Simulation summary

## amorphous In-Zn mixed oxide with a molar In-to-Zn ratio of 1:5, Zn atom (bonded to 4 O; 2.09 Å from the defect) at an O vacancy (charge +2; the missing O was bonded to 4 Zn; nearest metals Zn at 2.1 Å, Zn at 2.4 Å, Zn at 2.5 Å, Zn at 3.1 Å and Zn at 3.2 Å)
r2SCAN meta-GGA results
remark: not checked against measurements; a learned potential made the glass; includes a lasting rearrangement of the glass; without the cell's charged background, about 0.2 eV higher per unit of positive charge; with the core hole its sign may differ
Zn 1s binding energy shift without final-state effects, relative to the Zn average in the defect-free film: 0.48 eV
defect-induced initial-state shift in the Zn 1s binding energy of the same atom: 0.52 eV

## Si-I, zinc-fluorine pair (Zn(Si)–F(i)), in its lowest form at each charge
HSE06 hybrid DFT results
remark: the spin is unsure
Fermi level above EV at which the stable charge state changes between +1 and 0, for a hydrostatic volume change of -1.5%: 0.054 eV
Fermi level above EV at which the stable charge state changes between +1 and 0, for a hydrostatic volume change of +1.5%: 0.070 eV
defect level E(+1/0) − Ev in the most stable orientation, uniaxially stressed along [110] to +1% strain: 0.021 eV

## monoclinic HfO2 (P21/c), silicon-nitrogen pair (Si(Hf)–N(i)), charge +2, spin 1/2, about C1 symmetry, nucleus: Si with 4 O at 1.64 to 1.85 Å and 1 N at 1.78 Å, part of the defect, 1.78 Å from the atom with the most spin
r2SCAN on HSE06 geometries results
local spin population from Voronoi analysis: 0.003 electrons

## Ag-segregated Mo(110)/Ru(0001) coincidence interface, one solute atom per 1.05 nm², matched at 15:16 surface cells, rotated by 24.7°, Ru strained by 3% and 0.9%
RPBE results
remark: the same calculation in r2SCAN missed its lab check; an idealized interface, with no sites tried inside the Ru
change in ideal work of separation per segregant atom, Rice-Wang thermodynamic model, segregant on the Ru fracture surface (negative if embrittling): -1.36 eV

## rhombohedral LaAlO3 (R-3c), aluminum-site rhenium (ReAl)
HSE06 hybrid DFT results
FWHM at room temperature of the luminescence from electron capture by a centre of charge +2: 0.73 eV

## AlCl3(ads) → AlCl2(ads) + Cl(ads) on Me-amd-precovered (3.0 nm⁻²) Al/Ni-terminated NiAl(110), 1.64 nm² cell, Me-amd: N,N'-dimethylacetamidinate
r2SCAN+rVV10//rev-vdW-DF2 results
remark: the same calculation in rev-vdW-DF2 missed its lab check on clean surfaces' barriers
ETS − EIS, with the adsorbed reactant as initial state: 0.13 eV

## low-density non-crystalline InGaZnO4 (mass density 4.75 g/cm³), O atom (bonded to 2 In and 1 Zn; 3.59 Å from the defect) at an O vacancy with one H 4.1 Å away (charge +1; as H on metal; the missing O was bonded to 2 Ga and 1 Zn; the metals nearest to the vacant site are Zn at 2.0 Å, Ga at 2.5 Å, Ga at 3.3 Å, In at 3.6 Å and In at 3.7 Å)
r2SCAN meta-GGA results
remark: such values missed their lab check; a learned potential made the glass; includes a lasting rearrangement of the glass
¹⁷O C_Q: 5.49 MHz
EFG asymmetry parameter η: 0.57

## 4H-SiC, pair made of silicon-site vanadium and fluorine in an interstitial position, 4H polytype, charge -2, spin 1, on the hexagonal site of Si, about Cs symmetry, nucleus: Si with 4 C at 1.82 to 1.90 Å, 3.11 Å from the atom with the most spin, mean of 2 alike
r2SCAN on HSE06 geometries results
remark: the isotropic part lacks core polarization
A_iso(²⁹Si): -14.2 MHz
silicon-29 dipolar hyperfine coupling constant (A∥ − A_iso)/2: -0.64 MHz

## clean Ta(110), surface Ta atom (bonded to 10 Ta, and to Ru of the adsorbate; 0.1 Å below the adsorbate-free surface's top heavy atom) beside reacted RuO4 (split into ORu (on Ta) and 3 × O (on Ta)), coverage 0.81 per nm²
RPBE ΔSCF on r2SCAN+rVV10 geometries results
remark: its lab check passed, but had no case like this; other products may be lower
Ta 4f7/2 binding energy (referenced to the Fermi level, calibrated to one measured line): 21.85 eV
XPS chemical shift of Ta 4f7/2 from the substrate component: 0.28 eV

## gaseous ZrCpMe, name: (cyclopentadienyl)(methyl)zirconium
G0W0@ωB97X-D3(BJ)//ωB97X-D3(BJ) results
remark: not checked against measurements
binding energy of occupied level 7 counted down from the HOMO, degenerate levels counted once: 13.3 eV
binding energy of occupied level 8 counted down from the HOMO, degenerate levels counted once: 13.6 eV
binding energy of occupied level 9 counted down from the HOMO, degenerate levels counted once: 13.9 eV
binding energy of occupied level 10 counted down from the HOMO, degenerate levels counted once: 17.7 eV
binding energy of occupied level 11 counted down from the HOMO, degenerate levels counted once: 18.2 eV
binding energy of occupied level 12 counted down from the HOMO, degenerate levels counted once: 20.5 eV

## aqueous Ge–H oxidation of germanium, modeled as a Ge(GeH3)3-H cluster, with H2SO5 as the oxidant, 3 further explicit waters, etchant at 1 mol/L, its parts already together, one-step oxidation
ωB97M-V/C-PCM//B3LYP-D4 results
remark: this method missed its lab check; B3LYP-D4 and ωB97M-V disagree, so the saddle may be misplaced; probably too high, as this functional overestimates saddles with a long O-O bond; ωB97M-V's barriers for Ge and SiGe are far above those from measured etch rates
activation free energy at 25 °C (largest rise from the reactants or any earlier minimum): 148.4 kJ mol⁻¹
base-10 logarithm of the per-bond Eyring rate in s⁻¹ at 25 °C and a pre-associated etchant concentration of 1 mol L⁻¹: -13.2

## alpha-Al2O3, silicon-zinc pair (SiAl–ZnAl), charge -1, spin 1/2, about C1 symmetry, nucleus: O with 3 Al at 1.79 to 1.91 Å, 2.36 Å from the atom with the most spin
PBEsol on HSE06 geometries results
remark: this charge is never the stable one
¹⁷O isotropic hyperfine coupling constant: -105 MHz
¹⁷O dipolar hyperfine coupling T (A∥ = a_iso + 2T): -12.3 MHz
e²qQ/h for ¹⁷O: 2.23 MHz
local spin population from Voronoi analysis: 0.095 electrons

## product complex for the gas-phase ligand-exchange reaction WH3Cl3 + AlH3 → WH4Cl2 + AlH2Cl, singlet
ωB97M-V//ωB97X-D3(BJ) results
remark: not checked against measurements
H_rel (298 K, separated reactants as zero): -222.3 kJ mol⁻¹

## zinc blende InP, selenium-vacancy pair (SeP–VP), charge +1, spin 1/2, about C1 symmetry, nucleus: In with 2 P at 2.62 to 2.70 Å, 1 Se at 3.10 Å and 2 In at 3.14 to 3.29 Å, 3.14 Å from the atom with the most spin
r2SCAN on HSE06 geometries results
remark: this charge is never the stable one
local spin population from Voronoi analysis: 0.120 electrons

## a single Nb adatom on bare GaN(10-10)
DFT (PBEsol) results
remark: the same calculation in r2SCAN+rVV10 missed its lab check on metal adatoms; the adatom is metastable, as it's lower once it enters or rearranges the surface
energy of adsorption from the free atom (negative for stable adsorption): -5.445 eV

## protonolysis reaction Ga(CH3O)(CH3)2(g) + CH3OH(g) → Ga(CH3O)2(CH3)(g) + CH4(g)
ωB97X-D3(BJ) results
ΔrS(298 K, 1 bar): -26.5 J/(mol K)
ΔZPVE from reactants to products: -1.0 kJ mol⁻¹

## Ge-H bond cleavage in Ge(SiH3)3-H, a SiGe cluster model, by aqueous acid hydrolysis with H3O⁺, 3 further explicit waters, etchant at 1 mol/L, direct path with no adduct
ωB97M-V/C-PCM//B3LYP-D4 results
remark: this method missed its lab check
Gibbs free energy of the reactant complex relative to the separated reactants at 25 °C: 44.7 kJ mol⁻¹
free energy barrier measured from the isolated reactants at 25 °C for forming Ge–O and breaking Ge–H with H transfer: 152.8 kJ mol⁻¹
Gibbs energy ΔG of the post-reactive complex relative to the reactants at infinite separation (25 °C): 45.7 kJ mol⁻¹

## gas-phase conversion of Co(CH2CHCH2)(CO)3 to Co(SiCl3)(CO)3 via silylation by Si2Cl6 with release of SiCl3CH2CHCH2
CCSD(T)//ωB97X-D3(BJ) results
remark: not checked against measurements; a large T1 diagnostic; an atom bridges the metal and another atom in the product
reaction enthalpy ΔHr (298 K): 11.2 kJ mol⁻¹

## N incorporated interstitially just under the mixed Ni–Si termination of NiSi(010), axes b < a < c, 1.7 N atoms/nm², most stable site up to 2.15 Å deep
RPBE on rescaled rev-vdW-DF2 geometries results
remark: the same calculation in rev-vdW-DF2 missed its lab check on pure metals; a host atom moved far off its site; metastable, as a structure with a displaced host atom lies lower
N absorption energy E_abs referenced to gas-phase NH3 − 3/2 H2 (negative values are exothermic): 2.29 eV
energy with respect to surface-adsorbed N: 2.07 eV

## one Zr adatom at the triangular-microfaceted B step of the Ir(111) surface
transition-state theory on RPBE with r2SCAN+rVV10's prefactor results
remark: the same calculation in r2SCAN+rVV10 missed its lab check on barriers
per-path rate constant for interlayer hopping down the step at 25 °C: 0.90 s⁻¹
per-path rate constant for interlayer hopping down the step at 100 °C: 280 s⁻¹
per-path rate constant for interlayer hopping down the step at 250 °C: 190000 s⁻¹
per-path rate constant for interlayer hopping down the step at 400 °C: 7.3e+06 s⁻¹

## PdSi (Pnma), off-center Cl_Pd
DFT (PBEsol) results
remark: not checked against measurements; a lower pair with a displaced host atom isn't counted; only metastable, as the same atoms are lower as a pair
E_f − E_f,min for Cl sites, Pd-rich limit bounded by zero native defect formation energy: 2.50 eV
formation energy relative to the most stable Cl site, at the midpoint of the chemical potential range: 0.90 eV

## hydroxylated wurtzite ZnO(0001) with 5.6 bridging OH/nm², reaction O-Ga(NMe2)2* + H2O → O-Ga(NMe2)(OH)* + HNMe2 (co-reactant's ligand exchange; following O-H* + Ga(NMe2)3 → O-Ga(NMe2)2* + HNMe2; the grafted Ga is bonded to one O and one OH of the surface), 1.08 nm² cell
RPBE//r2SCAN+rVV10 results
remark: r2SCAN+rVV10 missed its lab check on barriers; a higher saddle may lie on the way; a lower path may exist; the barrier may be largely the molecule's release from another site; the polar slab has an unscreened field
activation energy from the adsorbed state: 1.09 eV
TS energy vs. separated reactants: 0.42 eV
Eb,rev referenced to the adsorbed products: 0.33 eV

## anatase TiO2 (I41/amd), N on O's site next to Y on Ti's site, in its lowest form at each charge
HSE06 hybrid DFT results
remark: the supercell may bias an open shell's anisotropy; not checked against measurements
strain derivative of the defect formation energy, dE_f/dε, for biaxial tension in the (001) plane, q = +1, EF at the VBM: -149 meV/%
minimum ∂E_form/∂ε over orientations, uniaxial tension along [100] with lateral relaxation, charge state +1, Fermi level at Ev: -82 meV/%
upper limit over orientations of the formation energy vs. tensile strain slope, uniaxial stress along [100], charge +1, Fermi energy at the valence band edge: -37 meV/%

## hexagonal La2O3 (P-3m1), Ge on La's site next to interstitial O, charge +2, spin 1/2, about C1 symmetry, nucleus: La with 8 O at 2.31 to 3.20 Å, 2.58 Å from the atom with the most spin
PBEsol on HSE06 geometries results
remark: the isotropic part lacks core polarization
isotropic part of the ¹³⁹La hyperfine tensor: -9.39 MHz
anisotropic ¹³⁹La hyperfine coupling constant b (A∥ = a + 2b): 2.11 MHz